According to r²SCAN, a (010) thin film of VMo3 (~9 Å slab cut parallel to {110} of the cubic parent structure, with Nb occupying the outermost V sites) (remark: doubtful) has a density of states within about 0.2 eV of the Fermi level of 0.716 states/eV per atom.